BaSr$_2$Au$_4$ intermetallic (I$\bar{4}$2d, #122) by DFT (r2SCAN) -> magnitude of the Sr quadrupole coupling constant 7.45 MHz, highest ν$_{NQR}$(Sr) 1.14 MHz
barium indium zirconium sulfide (Ba$_2$InZrS$_5$) (Cmc2$_1$, #36) by r²SCAN+rVV10 -> formation energy from the elements -1.83 eV per atom